DFT results

When Ti₃Au₅ (110) (P4/mmm, tetragonal) (7.2 Å thick film) is calculated with r²SCAN, the surface energy is 1.3 J/m².
We ran SOGGA on Mg₃Y₃Rh₂Zn (10-10) (P-62m, hexagonal) (6.4 Å thick film) (remark: doubtful: it includes the strain energy of another functional's geometry) and found that its surface energy is 1.4 J/m².
We ran MACE-MPA-0 (machine-learned potential) on Ag₂AlBO₄ (100) (I-4, tetragonal) (12.0 Å thick film) and found that its surface energy is 1.1 J/m².
We ran SevenNet-l3i5+D3(BJ) (machine-learned potential) on IrBiS (100) (Pca2₁, orthorhombic) (9.2 Å thick film) and found that its surface energy is 1.2 J/m².